Compound  Method  Remark  Band offset VBM(first layer) − VBM(second layer) [eV]
InₓGa₁₋ₓN (x = 0.125)/InₓAl₁₋ₓN (x = 0.375) heterostructure on GaN(0001)  HSE06 + SOC  this method failed a lab check: barrier for holes  0.244
InₓGa₁₋ₓN (x = 0.0625)/InₓAl₁₋ₓN (x = 0.3125) heterostructure on ZnO(101̄0)  HSE06 + SOC  this method failed a lab check: barrier for holes  0.288
AlₓGa₁₋ₓN (x = 0.0625)/In₀.₂₅Al₀.₆₂₅Ga₀.₁₂₅N heterostructure on GaN(0001)  HSE06 + SOC  this method failed a lab check: barrier for holes  0.176
GaN/InₓAl₁₋ₓN (x = 0.1875) heterostructure on Al₀.₉₃₇₅Ga₀.₀₆₂₅N(0001)  HSE06 + SOC  this method failed a lab check: barrier for holes  0.415
YLuO₃/KNbO₃ heterostructure on KNb₀.₇₅Sb₀.₂₅O₃(001)  a dielectric-dependent hybrid + SOC  the hole barrier from the first layer into the second missed its lab check  0.039
InₓAl₁₋ₓN (x = 0.375)/AlₓGa₁₋ₓN (x = 0.875) heterostructure on GaN(0001)  HSE06 + SOC  this method failed a lab check: barrier for holes  0.355
In0.125Al0.375Ga0.5N/GaN on GaN(0001)  HSE06 + SOC  this method failed a lab check: barrier for holes  -0.163
InₓAl₁₋ₓN (x = 0.1875)/AlN heterostructure on AlN(101̄0)  HSE06 + SOC  this method failed a lab check: barrier for holes  0.421
In0.3125Al0.6875N/GaN on In0.3125Al0.6875N(10−10)  HSE06 + SOC  this method failed a lab check: barrier for holes  -0.274
In0.1875Al0.8125N/In0.1875Ga0.8125N on GaN(0001)  HSE06 + SOC  this method failed a lab check: barrier for holes  -0.555
AlₓGa₁₋ₓN (x = 0.8125)/In₀.₁₂₅Al₀.₃₇₅Ga₀.₅N heterostructure on GaN(0001)  HSE06 + SOC  this method failed a lab check: barrier for holes  -0.272